Calculations on neutral In on the As site (In_As) in cubic In3GaAs4 (No. 215) (32-atom cell, from the pure elements) with PBE yield a ΔEf of 2.12 eV.
With r2SCAN, we obtain for a neutral Ge vacancy in SiGe (P63/mmc) (32-atom cell, Ge-rich) (remark: doubtful: it includes the strain energy of another functional's geometry) a ΔEf of 3.50 eV.
With r2SCAN, we obtain for a neutral N-site vacancy (V_N) (next to 6 Ho) in cubic Ho3ScN4 (No. 221) (32-atom cell, from the pure elements) (remark: not the ground state; doubtful: it includes the strain energy of another functional's geometry) a ΔEf of 9.00 eV.
Calculations on a neutral Si-site vacancy (V_Si) (site 3 of 4) in orthorhombic HfTiSi4 (No. 38) (30-atom cell, from the pure elements) with PET-OMAD-S (machine-learned potential) yield a ΔEf of 1.70 eV.
Calculations on a neutral O-site vacancy (V_O) (site 5 of 6) in triclinic SnSiGeO6 (No. 1) (27-atom cell, from the pure elements) with PBE yield a ΔEf of 2.56 eV.
With PET-OMAD-S (machine-learned potential), we obtain for a neutral H interstitial in HfZr3CN3 (R3m) (32-atom cell, from the pure elements) a ΔEf of 1.07 eV.
With r2SCAN, we obtain for a neutral Sn-site vacancy (V_Sn) in orthorhombic Rb2SnBr3Cl3 (No. 42) (36-atom cell, from the pure elements) a ΔEf of 5.88 eV.
With PBEsol, we obtain for a neutral Ge vacancy (site 6 of 9) in Ge3Si (Cm) (36-atom cell, Ge-rich) (remark: doubtful) a ΔEf of 2.12 eV.
Calculations on a neutral Ni vacancy in NiFe (R-3m) (32-atom cell, Ni-rich) with LDA (remark: doubtful: it includes the strain energy of another functional's geometry) yield a ΔEf of 2.31 eV.
Calculations on a neutral S vacancy (site 1 of 3) in TaWS3Se (P3m1) (24-atom cell, from the pure elements) with PBE (remark: doubtful: it includes the strain energy of another functional's geometry) yield a ΔEf of 3.33 eV.
With PBEsol, we obtain for neutral H in an interstitial position (H_i) in orthorhombic GeSi2N4 (No. 74) (28-atom cell, from the pure elements) a ΔEf of 2.50 eV.
Calculations on a neutral Zn vacancy in Ti2ZnSn (Pmmm) (32-atom cell, from the pure elements) with PBEsol yield a ΔEf of 2.08 eV.
With PBE+D3, we obtain for a neutral Se vacancy (site 2 of 2) in Cd4HgSe2Te3 (Imm2) (30-atom cell, from the pure elements) (remark: doubtful: it includes the strain energy of another functional's geometry) a ΔEf of 2.59 eV.
With PBEsol, we obtain for neutral Cu in an interstitial position (Cu_i) in trigonal Ge11Si (No. 156) (36-atom cell, Ge-rich) a ΔEf of 1.32 eV.
With PBE+D3, we obtain for a neutral K vacancy in CsK3Cl4 (Pm-3m) (32-atom cell, from the pure elements) (remark: doubtful: it includes the strain energy of another functional's geometry) a ΔEf of 5.16 eV.
With LDA, we obtain for neutral Al on the Ir site (Al_Ir) in orthorhombic IrRh2Al3 (No. 65) (24-atom cell, from the pure elements) a ΔEf of 2.29 eV.